Calculated properties

Formula & Symmetry & Case & Method & Remark & Result \\
\hline
tetragonal Be1 Se4 Zn3 & I$\bar{4}$2m & antisite Se on the Zn sublattice (Se$_{Zn}$), Wyckoff position 4d (0, 0.5, 0.25), growth conditions most favorable for the defect & r2SCAN with HSE06 band edges & further charges may be stable & formation energy E$_{f}$ of the defect with charge +2 for a Fermi level at the top of the valence band 0.99 eV; formation energy E$_{f}$ of the defect with charge +1 for a Fermi level at the top of the valence band 1.22 eV; formation energy E$_{f}$ of the defect with charge 0 for a Fermi level at the top of the valence band 1.93 eV; formation energy E$_{f}$ of the defect with charge -1 for a Fermi level at the top of the valence band 3.89 eV; formation energy E$_{f}$ of the defect with charge -2 for a Fermi level at the top of the valence band 5.91 eV \\
Mg2OSe & Pmmn & Al on Mg's site, site 2b at 0.25 0.75 0.45, in the growth that favours it most & r2SCAN with HSE06 band edges & further charges may be stable & formation energy E$_{f}$ of the defect with charge +1 for a Fermi level at the top of the valence band -1.35 eV \\
rhombohedral Cd4 Se1 Te3 & R3m & F dopant on a Te site (F$_{Te}$), 3a position (0, 0, 0.94), optimal growth conditions for forming this defect & r2SCAN+rVV10 with HSE06 band edges & - & formation energy E$_{f}$ of the defect with charge +1 for a Fermi level at the top of the valence band 0.41 eV; formation energy E$_{f}$ of the defect with charge -1 for a Fermi level at the top of the valence band 2.54 eV \\
defect chalcopyrite ZnGa2Se4 & I-4 & F on Se's site, in the growth that favours it most & r2SCAN with HSE06 band edges & further charges may be stable & formation energy E$_{f}$ of the defect with charge +1 for a Fermi level at the top of the valence band -0.04 eV; formation energy E$_{f}$ of the defect with charge -1 for a Fermi level at the top of the valence band 3.38 eV; formation energy E$_{f}$ of the defect with charge -2 for a Fermi level at the top of the valence band 6.35 eV \\
rock salt PbSe & Fm$\bar{3}$m & Co dopant on a Pb site (Co$_{Pb}$), in the growth limit that most favours this defect & r2SCAN+rVV10 with HSE06 band edges & - & formation energy E$_{f}$ of the defect with charge +1 for a Fermi level at the top of the valence band 1.83 eV; formation energy E$_{f}$ of the defect with charge 0 for a Fermi level at the top of the valence band 1.10 eV; formation energy E$_{f}$ of the defect with charge -1 for a Fermi level at the top of the valence band 1.93 eV \\
B3 BeTe & - & Li dopant on a Be site (Li$_{Be}$), in the growth limit that most favours this defect & r2SCAN with HSE06 band edges & - & formation energy E$_{f}$ of the defect with charge 0 for a Fermi level at the top of the valence band 1.36 eV; formation energy E$_{f}$ of the defect with charge -1 for a Fermi level at the top of the valence band 1.49 eV \\
2H-MoSe$_{2}$ & P6$_{3}$/mmc & Mo vacancy (V$_{Mo}$), in the growth limit that most favours this defect & r2SCAN+rVV10 with HSE06 band edges & The perfect crystal gains by a distortion that a defect or a carrier set off in another calculation, so it is probably unstable at 0 K, and these numbers are for the undistorted form & formation energy E$_{f}$ of the defect with charge -4 for a Fermi level at the top of the valence band 8.03 eV \\
monoclinic Bi2 O5 Sr2 & P2$_{1}$/m & F dopant on an O site (F$_{O}$), Wyckoff position 4f (0.19, 0.51, 0.93), growth conditions most favorable for the defect & r2SCAN with HSE06 band edges & - & formation energy E$_{f}$ of the defect with charge +1 for a Fermi level at the top of the valence band -1.22 eV; formation energy E$_{f}$ of the defect with charge 0 for a Fermi level at the top of the valence band 1.44 eV; formation energy E$_{f}$ of the defect with charge -1 for a Fermi level at the top of the valence band 4.24 eV \\
monoclinic Bi1 In1 S3 & P2$_{1}$/m & Pb dopant on a Bi site (Pb$_{Bi}$), in the growth limit that most favours this defect & r2SCAN+rVV10 with HSE06 band edges & - & formation energy E$_{f}$ of the defect with charge -1 for a Fermi level at the top of the valence band 1.32 eV \\
MgTeO4 & P2/c & Sm on Mg's site, in equilibrium with the phases into which the crystal would decompose & r2SCAN with HSE06 band edges & further charges may be stable & formation energy E$_{f}$ of the defect with charge +1 for a Fermi level at the top of the valence band -0.86 eV \\
monoclinic Ba1 O8 P2 Pd1 & C2/m & interstitial Pd (Pd$_{i}$), μ$_{i}$ fixed by the host's decomposition phases & r2SCAN with HSE06 band edges & further charges may be stable & formation energy E$_{f}$ of the defect with charge +2 for a Fermi level at the top of the valence band 0.16 eV; formation energy E$_{f}$ of the defect with charge +1 for a Fermi level at the top of the valence band 1.40 eV; formation energy E$_{f}$ of the defect with charge 0 for a Fermi level at the top of the valence band 3.62 eV \\
La2(SeO3)3 & Pnma & Zr on La's site, in the growth that favours it most & r2SCAN with HSE06 band edges & - & formation energy E$_{f}$ of the defect with charge +1 for a Fermi level at the top of the valence band -0.35 eV; formation energy E$_{f}$ of the defect with charge 0 for a Fermi level at the top of the valence band 2.71 eV; formation energy E$_{f}$ of the defect with charge -1 for a Fermi level at the top of the valence band 5.34 eV; formation energy E$_{f}$ of the defect with charge -2 for a Fermi level at the top of the valence band 9.34 eV; formation energy E$_{f}$ of the defect with charge -3 for a Fermi level at the top of the valence band 12.94 eV \\